Computed values

- reaction 7 AlH3(N(CH3)3)(g) + Ta(CH3)3Cl2(g) → Al3Ta(s) + 3 AlH2(CH3)(g) + AlHCl2(g) + 7 N(CH3)3(g) + 7 H2(g): rev-vdW-DF2 (remark: this method missed its lab check, putting depositions too far uphill) reaction energy from total electronic energies 1.08 eV, free energy of reaction, ΔGr, at 200 °C and a partial pressure of 1 bar for each gas -5.76 eV, free energy of reaction, ΔGr, at 300 °C and a partial pressure of 1 bar for each gas -7.06 eV, free energy of reaction, ΔGr, at 400 °C and a partial pressure of 1 bar for each gas -8.36 eV